an O vacancy in amorphous InGaZnO4 (cooled at 3 K/ps) (mean over O sites bonded to 3 In + 1 Ga) was studied in r²SCAN (remark: a learned potential made the glass; not checked against measurements), where its energy referenced to the average over O sites, charge +2 equals 0.01 eV.